First-principles data

Crystal	Symmetry	Case	Functional	Remark	Electron band mass [mₑ]
Bi2InSbS2Te4	Pm	-	DFT-LDA	doubtful: the gap is so narrow that the bands may be inverted	0.12
alpha-MoO3	Pnma	-	rev-vdW-DF2	-	0.94
Mg4Si3GeN8	P1	-	DFT (PBEsol)	-	0.33
H5AsP2O10	P-1	-	r2SCAN+D3(BJ)	-	0.93
Sb2Te3	R-3m	two-dimensional (2D) nanosheet, 2 ML	revPBE+D3(BJ)	-	0.09
2H-MoTe2	P6_3/mmc	two-dimensional (2D) nanosheet, 1-layer	GLLB-SC	-	0.56
Hf2ZrTiS8	P2/m	two-dimensional (2D) nanosheet, 3 ML	vdW-DF-C09	doubtful	0.54
Zn3CdCl8	R-3m	-	LDA (VWN)	-	0.34
LiAgS	I4/mmm	-	r2SCAN meta-GGA	-	0.37
WMoS2Se2	Cm	two-dimensional (2D) nanosheet, 1-layer	r2SCAN+D3(BJ)	-	0.42
Cs5RbO2Br2	I4/mmm	-	DFT (PBE)	doubtful: the gap is so narrow that the bands may be inverted	0.34
HfSn2S6	R-3	-	DFT (PBE)	-	0.47